{"compound": "Al3MoC4", "space_group": "R-3m", "method": "PET-MAD-S 1.6 (machine-learned potential)", "remark": "without LO-TO splitting", "highest optical phonon frequency at Γ [cm-1]": 783}
{"compound": "CsHfBr3", "space_group": "P63/mmc", "method": "PBEsol", "remark": "without LO-TO splitting", "highest optical phonon frequency at Γ [cm-1]": 190}
{"compound": "Mg2Pb3S5", "space_group": "C2/m", "method": "SevenNet-l3i5 (machine-learned potential)", "remark": "without LO-TO splitting", "highest optical phonon frequency at Γ [cm-1]": 271}
{"compound": "Al3GaP4", "space_group": "Pmm2", "system": "ε_biax = +0.75% in the (100) plane", "method": "GAM", "remark": "without LO-TO splitting", "highest optical phonon frequency at Γ [cm-1]": 431}
{"compound": "Ti2SrBaO6", "space_group": "P4mm", "system": "ε_biax = +1.6% in the (001) plane", "method": "PBEsol", "remark": "without LO-TO splitting", "highest optical phonon frequency at Γ [cm-1]": 744}
{"compound": "Cd5ZnS5Te", "space_group": "P3m1", "method": "Stillinger-Weber (force field)", "remark": "without LO-TO splitting", "highest optical phonon frequency at Γ [cm-1]": 439}
{"compound": "Ti2SiPTe2", "space_group": "P-4m2", "method": "rVV10", "remark": "without LO-TO splitting", "highest optical phonon frequency at Γ [cm-1]": 370}
{"compound": "Ti2AuNiCu2In2", "space_group": "P-4m2", "method": "HSE06", "remark": "without LO-TO splitting", "highest optical phonon frequency at Γ [cm-1]": 253}